DFT results

| formula | case | functional | remark | result |
|---|---|---|---|---|
| corundum (Al2O3) | pair made of a Si-for-Al substitution and a Hf-for-Al substitution, charge +1, spin 1/2, about C3 symmetry, nucleus: Al with 6 O at 1.81 to 2.01 Å, 3.8 Å from the atom with the most spin, mean of 3 alike | DD-PBE0 on HSE06 geometries | this charge is never the stable one; the isotropic part lacks core polarization | isotropic hyperfine parameter a for ²⁷Al 8.67 MHz; ²⁷Al anisotropic hyperfine constant b (A∥ = a + 2b) 0.90 MHz |
| tin-doped InAlP2 (P-4m2) containing 6.8×10²⁰ cm⁻³ of substitutional Sn_In (6.25% of that sublattice) | ordered alloy supercell, periodic charge-neutral doping, pristine r2SCAN lattice constants, SOC not included | r2SCAN meta-GGA | not checked against measurements; its carriers are neither clearly free nor bound | atom-projected weight of Sn at the conduction band edge EC 6.1 %; conduction band edge spin splitting (minority minus majority) 0.011 eV |
| pristine β-Si3N4(0001) | etch step CHF3(g) → CHF (on 1 N) + 2 F (each on 1 Si), with the surface's Si-N parted, and Si-N and Si-N formed (CHF3 breaking its C-F bond), 1.50 nm² supercell | rev-vdW-DF2//r2SCAN+rVV10 | not checked against measurements; the surface is metastable, as it has a lower form | energy of the product state with respect to the non-interacting reactants -5.39 eV |
| (101) face of α-cristobalite (SiO2) bearing 4.9 single silanols (≡Si–OH) per square nanometre | reaction Ga-O-H* + TiCl4 → Ga-O-TiCl3* + HCl (next cycle's ligand exchange; following O-H* + GaMe3 → O-GaMe2* + CH4 and then O-GaMe2* + H2O → O-GaMe(OH)* + CH4 and then O-GaMe(OH)* + H2O → O-Ga(OH)2* + CH4; the grafted Ga is bonded to one O and one OH of the surface), 1.63 nm² surface cell | HSE06-D3(BJ)//r2SCAN+rVV10 | r2SCAN+rVV10 missed its lab check on barriers; the starting surface has a lower form | activation energy from the adsorbed state 0.77 eV; transition-state energy relative to the separated reactants -0.41 eV; ΔE‡_rev (adsorbed products → TS) 0.41 eV; overall activation energy (maximum energy increase from any state to any later state, including desorption) 0.77 eV |